[hybrid DFT (HSE06)] MnPd₂In (space group Fm3̄m, #225), +1.5% biaxial strain in the (001) plane: net spin moment = 1.17 μB per atom
[DFT (LDA)] RaO (space group P6₃/mmc, #194): calculated bandgap energy = 1.88 eV
[DFT (r2SCAN)] NaKPdC2 (space group P3m1): mean atomic volume = 21.4 Å³/atom
[SevenNet-0+D3(BJ) (machine-learned potential)] Ba₂Sr₂P₂O (space group I4/mmm, #139), +2% biaxial strain in the (001) plane (remark: without LO-TO splitting): highest-frequency Γ mode without LO–TO splitting = 269 cm-1